* prereaction complex for gas-phase formation of BBr2NHN(CH3)2 and HBr from BBr3 and (CH3)2NNH2 by protonolysis, spin singlet: ωB97X-D3(BJ) H-Br distance (bond that the reaction forms) 2.63 Å, H-Br Mayer bond order (bond that the reaction forms) 0.04